Computed values

| crystal | space group | system | method | lattice constant a [Å] | lattice constant c [Å] | density [g/cm³] | mean distance to the nearest neighbour [Å] | shortest distance from N to its first shell of neighbours [Å] | longest distance from N to its first shell of neighbours [Å] |
|---|---|---|---|---|---|---|---|---|---|
| hafnium nitride (Hf₂N) | P4₂/mnm, tetragonal | biaxially strained by +2.4% in the (110) plane | DFT (PBEsol) | 5.318 | 3.298 | 13.22 | 2.217 | 2.186 | 2.279 |